Within r2SCAN+rVV10, MoO2Cl2 adsorbed on bare RuAl(110) (coverage 1.00 per nm², intact) (remark: partly dissociated, with a bond stretched by over 18%; at best metastable, as a reacted form is lower in r2SCAN+rVV10) is found to have a largest Δr(Mo–Cl) upon adsorption of 0.531 Å and a largest Δr(Mo–O) upon adsorption of 0.275 Å.